Task: estimate the r²SCAN result for low-density a-InGaZnO₄ containing one V_O, ρ = 5.53 g cm⁻³ (168-atom model no. 5) (remark: a learned potential made the glass; not checked against measurements).
Answer: mean relative energy of all O-site configurations, each locally relaxed only, vs. the lowest-energy structure found, charge +2 1.51 eV and std. dev. of the energy over all O sites, charge +2, locally relaxed structures 0.77 eV